Computed values

Task: estimate the r2SCAN result for PtGe$_{2}$ (Fm$\bar{3}$m).
Answer: E$_{f}$ -0.27 eV atom⁻¹

Q: What does r2SCAN give for NaLuMgWO$_{6}$ (P2$_{1}$) (without spin polarization)?
A: The E$_{f}$ is -2.90 eV atom⁻¹.

Q: What does r2SCAN give for La$_{3}$Bi$_{7}$ (Cmmm)?
A: The E$_{f}$ is -0.71 eV atom⁻¹.

Task: estimate the r²SCAN+U result for BaNiTeO$_{6}$ (P312).
Answer: E$_{f}$ -1.64 eV atom⁻¹

Q: What does r2SCAN give for Mn$_{3}$Rh$_{13}$ (Im$\bar{3}$m)?
A: The E$_{f}$ is -0.16 eV atom⁻¹.

Task: estimate the HSEsol result for chalcopyrite ZnSiAs$_{2}$.
Answer: E$_{f}$ -0.28 eV atom⁻¹
When ZnSiAs2 (I-42d) is measured, the formation enthalpy is -92.9 kJ/mol.

Q: What does optB86b-vdW give for BiSb4Te7 (P-3m1)?
A: The E$_{f}$ is -0.10 eV atom⁻¹.

Q: What does r2SCAN give for CdAl$_{4}$As$_{4}$Se (R3m)?
A: The E$_{f}$ is -0.64 eV atom⁻¹.